Calculated properties

| crystal | case | theory | remark | Si-O distance of the bond formed in the reaction, in the product geometry [Å] |
|---|---|---|---|---|
| dried amorphous SiO2, with strained, exposed Si and 1.4 free OH per nm² | reaction O-H* + SiMe3(NMe2) → O-SiMe3* + HNMe2 (SiMe3(NMe2) = (dimethylamino)trimethylsilane), 1.45 nm² cell | r²SCAN+rVV10 | one patch of a glass that a learned potential made; the slab has a lower form | 1.65 |